Simulation summary

Crystal & System & Functional & Remark & Result \\
\hline
bare Ru(0001) & reaction Ru(tmm)(CO)3 → Ru(tmm)(CO)2* + CO* (Ru(tmm)(CO)3 = tricarbonyl(trimethylenemethane)ruthenium) at a full inhibitor layer of FC6H4NH2 (bound by FC6H4NH2 → C6H5NF* + ½ H2; 2.5 per nm²), 1.57 nm² cell, gas at 10 Pa & transition-state theory on rev-vdW-DF2//r2SCAN+rVV10 & not checked against measurements; from a constrained structure, not a true saddle; the inhibitors move aside, over an unknown barrier; the top may be a constrained point on the way into the layer; with estimated vibrations & log10 of the rate constant of the reaction from the adsorbed state in s⁻¹ (250 °C) -5.4 \\
clean TiN(100) & reaction Mo(CO)6 → Mo(CO)5* + CO* at a full inhibitor layer of acetic acid (bound by AcOH → C2H3O2* + ½ H2; 5.6 per nm²), surface cell area 1.78 nm², p = 10 Pa & transition-state theory on optB88-vdW//r2SCAN+rVV10 & not checked against measurements; with estimated vibrations & log10 of the rate constant of the reaction from the adsorbed state in s⁻¹ (250 °C) -4.8 \\
non-crystalline HfO$_2$ with 6.7 surface OH groups per square nanometer & reaction [C2H3O2]* + HfCpCl3 → Cl* + [C2H3O2]Hf(C5H5)Cl2* (HfCpCl3 = trichloro(cyclopentadienyl)hafnium) at a full inhibitor layer of acetic acid (bound by AcOH + OH* → C2H3O2* + H2O; 6.7 per nm²), less one molecule per cell,, surface cell area 1.19 nm², p = 10 Pa & transition-state theory on ωB97M-V//r2SCAN+rVV10 & not checked against measurements; an unconfirmed saddle; one patch of a glass that a learned potential made; other bonds change too; with estimated vibrations & log10 of the rate constant of the reaction from the adsorbed state in s⁻¹ (250 °C) 1.3 \\
amorphous Al2O3 with 7.2 OH per nm² & reaction MoCl5 → MoCl4* + Cl* at a full inhibitor layer of pinacolborane (bound by HBpin + H* → BC6H12O2* + H2; 2.7 per nm²), less one molecule per cell,, 1.11 nm² cell, gas at 10 Pa & transition-state theory on rev-vdW-DF2//r2SCAN+rVV10 & not checked against measurements; from a constrained structure, not a true saddle; one patch of a glass that a learned potential made; the slab has a lower form; with estimated vibrations & log10 of the rate constant of the reaction from the adsorbed state in s⁻¹ (400 °C) 7.0 \\
β-Si3N4(0001) with 6.0 OH and 6.0 NH per nm² & reaction N-H* + Ru(C6H6)(chd) → N-Ru(C6H6)(chd·H)* (Ru(C6H6)(chd) = (benzene)(1,3-cyclohexadiene)ruthenium), 1.50 nm² cell, gas at 10 Pa & transition-state theory on HSE06-D3(BJ)//r2SCAN+rVV10 & r2SCAN+rVV10 missed its lab check on sticking probabilities; a higher saddle may lie on the way; a lower path may exist; a spin crossing wasn't calculated; other bonds change too; the saddle may be that of another motion; the slab has a lower form; with estimated vibrations & log10 of the rate constant of the reaction from the adsorbed state in s⁻¹ (250 °C) -13.8 \\
AlN(0001), with NH2 on three in four of the top Al atoms and NH3 on the rest, carrying the product of RuCpEt(CO)2 → Ru(C5H5)Et(CO)* + CO & reaction Ru(C5H5)Et(CO)* + H2 → Ru(C5H5)Et(CO)(H2) (which leaves the surface, with the co-reactant's H-H bond parted), surface cell area 1.00 nm², p = 10 Pa & transition-state theory on ωB97M-V//r2SCAN+rVV10 & not checked against measurements; the polar slab has an unscreened field; the precursor's own reaction is doubtful & log10 of the rate constant of the reaction from the adsorbed state in s⁻¹ (250 °C) 5.8 \\
non-crystalline SiO$_2$ with 4.1 surface OH groups per square nanometer & reaction O-H* + Ru(acac)3 → O-Ru(acac)2* + Hacac (Ru(acac)3 = tris(acetylacetonato)ruthenium) at a full inhibitor layer of (dimethylamino)trimethylsilane (bound by SiMe3(NMe2) + H* → SiC3H9* + C2H7N; 2.8 per nm²), less one molecule per cell,, surface cell area 1.45 nm², p = 10 Pa & transition-state theory on HSE06-D3(BJ)//r2SCAN+rVV10 & not checked against measurements; crowded by its periodic images; from a constrained structure, not a true saddle; one patch of a glass that a learned potential made; the slab has a lower form; the top may be a constrained point on the way into the layer; with estimated vibrations & log10 of the rate constant of the reaction from the adsorbed state in s⁻¹ (250 °C) -7.9 \\
hydroxylated hexagonal La$_2$O$_3$(0001) (10.0 OH/nm²) & reaction Ru(tmm)(CO)3 → Ru(tmm)(CO)2* + CO (Ru(tmm)(CO)3 = tricarbonyl(trimethylenemethane)ruthenium), surface cell area 1.20 nm², p = 10 Pa & transition-state theory on ωB97M-V//r2SCAN+rVV10 & r2SCAN+rVV10 missed its lab check on sticking probabilities; a lower path may exist; includes a rearrangement of the surface; other bonds change too; the slab has a lower form; the surface has many forms, and lower ones may exist; with estimated vibrations & log10 of the rate constant of the reaction from the adsorbed state in s⁻¹ (250 °C) -2.8 \\
amorphous MoO3 with 4.1 OH per nm² (a model of molybdenum's native oxide), carrying the product of O-H* + Ru(EtCp)(NC4H4) → O-Ru(EtCp)* + pyrrole & reaction Ru(EtCp)* + H2 → RuH* + EtCpH, surface cell area 1.46 nm², p = 10 Pa & transition-state theory on rev-vdW-DF2//r2SCAN+rVV10 & not checked against measurements; from a constrained structure, not a true saddle; one patch of a glass that a learned potential made; the precursor's own reaction is doubtful; with estimated vibrations & log10 of the rate constant of the reaction from the adsorbed state in s⁻¹ (250 °C) 4.9 \\
H/Si(110) (1 H on each first-layer Si) & reaction Si-H* + Ru(dmbd)(CO)3 → Si-Ru(CO)3(dmbd·H)* (Ru(dmbd)(CO)3 = tricarbonyl(2,3-dimethylbutadiene)ruthenium), surface cell area 1.25 nm², p = 10 Pa & transition-state theory on ωB97M-V//r2SCAN+rVV10 & r2SCAN+rVV10 missed its lab check on sticking probabilities; with estimated vibrations & log10 of the rate constant of the reaction from the adsorbed state in s⁻¹ (250 °C) -1.1 \\
Cu (111), bare & reaction Ru(chd)(CO)3 → Ru(chd)(CO)2* + CO* (Ru(chd)(CO)3 = tricarbonyl(1,3-cyclohexadiene)ruthenium) at a full inhibitor layer of butanethiol (bound by BuSH → C4H9S* + ½ H2; 6.1 per nm²), surface cell area 1.48 nm², p = 10 Pa & transition-state theory on optB88-vdW//r2SCAN+rVV10 & not checked against measurements; a surface atom is drawn up, over an unknown barrier; from a constrained structure, not a true saddle; with estimated vibrations & log10 of the rate constant of the reaction from the adsorbed state in s⁻¹ (250 °C) -28.2 \\
bare W(110) & reaction [C4H9S]* + Mo(cht)(CO)3 → [C4H9S]Mo(cht)(CO)2* + CO (Mo(cht)(CO)3 = tricarbonyl(cycloheptatriene)molybdenum) at a full inhibitor layer of butanethiol (bound by BuSH → C4H9S* + ½ H2; 6.1 per nm²), 1.48 nm² cell, gas at 10 Pa & transition-state theory on rev-vdW-DF2//r2SCAN+rVV10 & not checked against measurements; from a constrained structure, not a true saddle; its electronic state is in doubt; with estimated vibrations & log10 of the rate constant of the reaction from the adsorbed state in s⁻¹ (250 °C) -67.7 \\
bare cubic TaN(100), distorted & reaction [C4H9O3P]H* + MoCl5 → [C4H9O3P]MoCl4* + HCl at a full inhibitor layer of butylphosphonic acid (bound by BuPO3H2 → PC4H10O3* + ½ H2; 5.2 per nm²), less one molecule per cell,, 1.54 nm² cell, gas at 10 Pa & transition-state theory on optB88-vdW//r2SCAN+rVV10 & not checked against measurements; a structure isn't fully relaxed; an upper limit; each molecule is taken to wait as the bound ion; from a constrained structure, not a true saddle; the adsorbed precursor is ionized, so this holds only at about one per cell; the ideal slab's distortion is peculiar to this cell; the reference layer relaxed to a lower form; the true top may be higher; with estimated vibrations & log10 of the rate constant of the reaction from the adsorbed state in s⁻¹ (400 °C) -9.0 \\
Si$_{0.5}$Ge$_{0.5}$(100) surface in which each Si–Ge dimer has OH on Si and H on Ge, with the OH alternating between the two sides of the row & reaction O-[C3H9Si]* + MoCl5 → O-MoCl4* + [C3H9Si]Cl at a full inhibitor layer of (dimethylamino)trimethylsilane (bound by SiMe3(NMe2) + H* → SiC3H9* + C2H7N; 3.3 per nm²), less one molecule per cell,, surface cell area 1.22 nm², p = 10 Pa & transition-state theory on optB88-vdW//r2SCAN+rVV10 & not checked against measurements; an electron may have moved between the precursor and the surface; one random arrangement of the alloy; with estimated vibrations & log10 of the rate constant of the reaction from the adsorbed state in s⁻¹ (400 °C) -5.7 \\
amorphous Si2N2O with 1.7 NH2, 3.4 OH and 3.4 NH per nm² & reaction O-H* + Ru(EtCp)2 → O-Ru(EtCp)* + EtCpH (Ru(EtCp)2 = bis(ethylcyclopentadienyl)ruthenium) at a full inhibitor layer of (dimethylamino)trimethylsilane (bound by SiMe3(NMe2) + H* → SiC3H9* + C2H7N; 2.5 per nm²), 1.18 nm² cell, gas at 10 Pa & transition-state theory on HSE06-D3(BJ)//r2SCAN+rVV10 & not checked against measurements; from a constrained structure, not a true saddle; its edge-sharing tetrahedra may be unusually reactive; one patch of a glass that a learned potential made; the slab has a lower form; with estimated vibrations & log10 of the rate constant of the reaction from the adsorbed state in s⁻¹ (250 °C) -35.7 \\
non-crystalline TiO$_2$ with 4.1 surface OH groups per square nanometer & reaction Ru(acac)2(CO)2 → RuC12H14O6* (in which its C bonds to the surface's O; Ru(acac)2(CO)2 = bis(acetylacetonato)dicarbonylruthenium), surface cell area 1.46 nm², p = 10 Pa & transition-state theory on HSE06-D3(BJ)//r2SCAN+rVV10 & r2SCAN+rVV10 missed its lab check on sticking probabilities; a lower, reacted state exists; one patch of a glass that a learned potential made; with estimated vibrations & log10 of the rate constant of the reaction from the adsorbed state in s⁻¹ (250 °C) 1.7 \\
wurtzite CoO(0001) with 5.7 bridging OH per nm² (a model of cobalt's native oxide) & reaction C4H12NSi* + H2 → C4H13NSi + H* at a full inhibitor layer of bis(dimethylamino)dimethylsilane (bound by SiMe2(NMe2)2 + H* → SiC4H12N* + C2H7N; 2.8 per nm²), 1.40 nm² cell, gas at 10 Pa & transition-state theory on HSE06-D3(BJ)//r2SCAN+rVV10 & r2SCAN+rVV10 missed its lab check on layers' densities and losses; a higher saddle may lie on the way; with estimated vibrations & log10 of the rate constant of the reaction from the adsorbed state in s⁻¹ (250 °C) -11.7 \\
ZnO(0001) (wurtzite, hydroxylated, bridging OH 5.6/nm²) & reaction [C4H9S]* + Ru(EtCp)2 → EtCp* + [C4H9S]Ru(EtCp) (Ru(EtCp)2 = bis(ethylcyclopentadienyl)ruthenium) at a full inhibitor layer of butanethiol (bound by BuSH + OH* → C4H9S* + H2O; 5.5 per nm²), less one molecule per cell,, surface cell area 1.44 nm², p = 10 Pa & transition-state theory on HSE06-D3(BJ)//r2SCAN+rVV10 & not checked against measurements; from a constrained structure, not a true saddle; the polar slab has an unscreened field; with estimated vibrations & log10 of the rate constant of the reaction from the adsorbed state in s⁻¹ (250 °C) -40.0 \\
amorphous-like RuO$_2$ layer on Ru(0001) with 3.8 surface OH per nm² (modelling Ru's native oxide) & reaction O-[C4H12NSi]* + Hf(NMe2)4 → O-Hf(NMe2)3* + [C4H12NSi]NMe2 (Hf(NMe2)4 = tetrakis(dimethylamido)hafnium) at a full inhibitor layer of bis(dimethylamino)dimethylsilane (bound by SiMe2(NMe2)2 + H* → SiC4H12N* + C2H7N; 1.9 per nm²), surface cell area 1.57 nm², p = 10 Pa & transition-state theory on optB88-vdW//r2SCAN+rVV10 & not checked against measurements; from a constrained structure, not a true saddle; its electronic state is in doubt; one patch of a glass that a learned potential made; with estimated vibrations & log10 of the rate constant of the reaction from the adsorbed state in s⁻¹ (250 °C) 0.2 \\
Mo (110), bare & reaction MoCl5 → MoCl4* + Cl* at a full inhibitor layer of benzenethiol (bound by PhSH → C6H5S* + ½ H2; 2.0 per nm²), less one molecule per cell,, surface cell area 1.54 nm², p = 10 Pa & transition-state theory on rev-vdW-DF2//r2SCAN+rVV10 & not checked against measurements; its electronic state is in doubt; with estimated vibrations & log10 of the rate constant of the reaction from the adsorbed state in s⁻¹ (400 °C) 12.0 \\
amorphous Ta2O5 with 4.7 OH per nm², carrying the product of O-H* + Mo(C6H6)2 → O-Mo(C6H6)(C6H6·H)* & reaction Mo(C6H6)(C6H6·H)* + H2 → MoH(C6H6)(C6H6·H)* + H* (with that H on an atom that held the fragment), 1.27 nm² cell, gas at 10 Pa & transition-state theory on optB88-vdW//r2SCAN+rVV10 & not checked against measurements; a lower path may exist; one patch of a glass that a learned potential made; the slab has a lower form; with estimated vibrations & log10 of the rate constant of the reaction from the adsorbed state in s⁻¹ (250 °C) -1.2 \\
Co (0001), bare & reaction [C4H9O3P]H* + Ru(EtCp)2 → [C4H9O3P]Ru(EtCp)* + EtCpH (Ru(EtCp)2 = bis(ethylcyclopentadienyl)ruthenium) at a full inhibitor layer of butylphosphonic acid (bound by BuPO3H2 → PC4H10O3* + ½ H2; 5.4 per nm²), less one molecule per cell,, surface cell area 1.47 nm², p = 10 Pa & transition-state theory on optB88-vdW//r2SCAN+rVV10 & not checked against measurements; from a constrained structure, not a true saddle; with estimated vibrations & log10 of the rate constant of the reaction from the adsorbed state in s⁻¹ (250 °C) -26.1 \\